DFT results

compound	symmetry	theory	remark	result
UPt2Al3	P6/mmm	MACE-MPA-0 (machine-learned potential)	not the ground state; without LO-TO splitting	maximum zone-center phonon frequency (no LO-TO splitting) 353 cm-1
MnCoNbSi2	I-4m2	PBEsol	not the ground state	magnetic moment 0.47 μB per atom
orthorhombic NbV5	Cmmm, No. 65	HSE06	-	DOS within ~0.2 eV of E_F 1.161 states/eV per atom
orthorhombic MnSn4	Fmmm, No. 69	r²SCAN	-	magnetic moment 0.00 μB per atom